amorphous 62.6In2O3·29.3SnO2·8.1ZrO2
functional: r²SCAN+rVV10
remark: a learned potential made the glass
harmonic cV at 500 K: 0.423 J g⁻¹ K⁻¹
harmonic cV at 600 K: 0.435 J g⁻¹ K⁻¹

amorphous La90Zr10 oxynitride with 39% N
functional: r²SCAN+rVV10
remark: a learned potential made the glass
harmonic cV at 100 K: 0.171 J g⁻¹ K⁻¹
harmonic cV at 150 K: 0.234 J g⁻¹ K⁻¹
harmonic cV at 200 K: 0.275 J g⁻¹ K⁻¹
harmonic cV at 250 K: 0.301 J g⁻¹ K⁻¹
harmonic cV at 300 K: 0.319 J g⁻¹ K⁻¹
harmonic cV at 400 K: 0.340 J g⁻¹ K⁻¹